First-principles data

r2SCAN+D3(BJ) run on ordered InSe0.5S0.5 (R3m), freestanding sheet, 2L (remark: doubtful) finished: electron affinity = 4.68 eV
DFT (PBE) run on zinc-blende AlAs (F-43m), (110) surface, 16.2 Å film finished: electron affinity = 4.29 eV; vs measured: AlAs (zincblende, F-43m): electron affinity = 3.5 eV (298 K)
HSE06@PBE run on HfGeO4 (100) surface (I-4m2), 3.8 Å thick layer finished: electron affinity = 4.10 eV
DFT (PBEsol) run on WMoTe3S, sheet (remark: doubtful) finished: electron affinity = 3.65 eV